Ru(30-32) (space group P6_3/mmc, no. 194), unreconstructed, terrace ending in a close pair of planes, vicinal to (10-11), lowest-energy edge termination in PBEsol, whose least coordinated atom is Ru with 8 neighbours by LDA on rescaled PBEsol geometries (remark: not checked against measurements) -> electron work function 5.24 eV [experimental value: Ru (hcp, P63/mmc): work function 4.52 eV (photoelectric)]